Calculated properties

We ran r²SCAN+rVV10 with HSE06 band edges on a substitutional F impurity at the As site (F_As) in tetragonal Al2SbAs (No. 115) (chemically ordered alloy) (remark: spin-orbit coupling matters here, and is left out) and found that its transition level ε(2+/0) measured from the VBM is 0.36 eV and its transition level ε(2+/0) measured down from the CBM is 0.98 eV.
When a substitutional vanadium impurity at the Zn site in wurtzite ZnO (No. 186) (most stable geometry for each charge state) is calculated with HSE06 (remark: not checked against measurements), the transition level ε(2+/+) measured from the VBM is 1.41 eV, the pressure coefficient of the energy separation from the VBM up to the (+2/+1) level is -24 meV/GPa and the pressure dependence of the (+2/+1) level depth below E_C, d(E_C − E_T)/dP is 41 meV/GPa.
When a substitutional W impurity at the Hf site adjacent to a substitutional Ba impurity at the Hf site (W_Hf–Ba_Hf) in monoclinic HfO2 (No. 14) (most stable geometry for each charge state) is calculated with HSE06 (remark: its two charges lie on unlike sites or axes; not checked against measurements), the transition level ε(-/2-) measured from the VBM is 4.03 eV, the pressure coefficient of the energy separation from the VBM up to the (-1/-2) level is -6 meV/GPa and the pressure dependence of the (-1/-2) level depth below E_C, d(E_C − E_T)/dP is 6 meV/GPa.
When the O self-interstitial (O_i) in ZrHfO4 (No. 7) (M_tot = 1 μ_B at q = +1, M_tot = 0 μ_B at q = 0) is calculated with HSE06 (remark: one charge is never the lowest (negative U)), the transition level ε(+/0) measured from the VBM is 0.82 eV and the transition level ε(+/0) measured down from the CBM is 4.80 eV.
When Au on Te's site in alpha-TeO2 (P41212) is calculated with HSE06 (remark: spin-orbit coupling matters here, and is left out; less sure for a partly filled d or f shell; the host's gap may be too narrow), the transition level ε(+/-) measured from the VBM is 1.00 eV, the transition level ε(+/-) measured down from the CBM is 3.19 eV, the transition level ε(-/2-) measured from the VBM is 2.15 eV, the transition level ε(-/2-) measured down from the CBM is 2.05 eV, the transition level ε(2-/3-) measured from the VBM is 2.49 eV and the transition level ε(2-/3-) measured down from the CBM is 1.70 eV.
We ran G0W0 from r²SCAN + r²SCAN relaxation energies on the Co interstitial (Co_i) in tetragonal ZrSiO4 (No. 141) (remark: a lower state may be missing; less sure for a partly filled d or f shell; the host's gap may be too narrow; not converged with the cell's size; not checked against measurements) and found that its transition level ε(0/-) measured from the VBM is 5.89 eV.
When the F interstitial adjacent to a substitutional Mn impurity at the Ga site (F_i–Mn_Ga) in wurtzite GaN (No. 186) (most stable geometry for each charge state) is calculated with HSE06 (remark: not checked against measurements), the transition level ε(+/0) measured from the VBM is 0.50 eV, the pressure coefficient of the energy separation from the VBM up to the (+1/0) level is 4 meV/GPa and the pressure dependence of the (+1/0) level depth below E_C, d(E_C − E_T)/dP is 34 meV/GPa.
We ran PBEsol on r²SCAN geometries on an extra La atom in amorphous MgAl2O4 (mean over cells' lowest sites) (remark: not checked against measurements; a learned potential made the glass; charge or spin leaves the guest in some cells; a charge between them is left out, as it didn't stay on the guest) and found that its transition level ε(3+/+) measured from the VBM is 2.86 eV.
We ran HSE06 on a substitutional Au impurity at the Ga site (Au_Ga) in luzonite AlGa3As4 (chemically ordered alloy) (remark: spin-orbit coupling matters here, and is left out; less sure for a partly filled d or f shell) and found that its transition level ε(-/2-) measured from the VBM is 0.81 eV and its transition level ε(-/2-) measured down from the CBM is 0.86 eV.
When the Pt interstitial (Pt_i) in ferroelectric TaLiO3 (No. 161) is calculated with DD-RSH-CAM (remark: a lower state may be missing; spin-orbit coupling matters here, and is left out; less sure for a partly filled d or f shell; the guest may have taken a host atom's site; this method missed its lab check), the transition level ε(4+/2+) measured from the VBM is 3.89 eV, the transition level ε(4+/2+) measured down from the CBM is 2.65 eV, the transition level ε(2+/0) measured from the VBM is 4.20 eV and the transition level ε(2+/0) measured down from the CBM is 2.34 eV.
When interstitial Ir in amorphous Ga2O3 (ground-state site in each structural model, averaged over models) is calculated with DD-PBE0 on r²SCAN geometries (remark: not checked against measurements; a learned potential made the glass), the transition level ε(3+/+) measured from the VBM is 3.09 eV.
We ran HISS on the H interstitial (H_i) in alpha-quartz GeO2 (M_tot = 0 μ_B at q = +1, M_tot = 1 μ_B at q = 0) (remark: one charge is never the lowest (negative U); this method missed its lab check) and found that its transition level ε(+/0) measured from the VBM is 6.07 eV and its transition level ε(+/0) measured down from the CBM is 0.84 eV.
When interstitial K in Ta3N5 (Cmcm) is calculated with HSE06 + a hydrogenic model with r²SCAN's band mass (remark: a lower state may be missing; this method missed its lab check), the transition level ε(+/0) measured from the VBM is 2.27 eV and the transition level ε(+/0) measured down from the CBM is 0.00 eV.
When a substitutional Ce impurity at the Hf site (Ce_Hf) in hafnon (HfSiO4) is calculated with HSE06 (remark: less sure for a partly filled d or f shell; the host's gap may be too narrow; not checked against measurements), the transition level ε(0/-) measured from the VBM is 3.89 eV and the transition level ε(0/-) measured down from the CBM is 3.36 eV.
We ran HSE06 on a substitutional Mg impurity (Mg_C) in diamond (C) (M_tot = 3 μ_B at q = +1, M_tot = 2 μ_B at q = 0) and found that its transition level ε(+/0) measured from the VBM is 1.32 eV and its transition level ε(+/0) measured down from the CBM is 3.98 eV.
We ran r²SCAN with HSE06 band edges on a substitutional P impurity at the N site (P_N) in monoclinic Al7BN8 (No. 8) (ordered alloy, 2a site coordinated by 1 B and 3 Al at an average distance of 1.83 Å) (remark: the host's gap may be too narrow) and found that its transition level ε(2+/0) measured from the VBM is 1.32 eV and its transition level ε(2+/0) measured down from the CBM is 3.76 eV.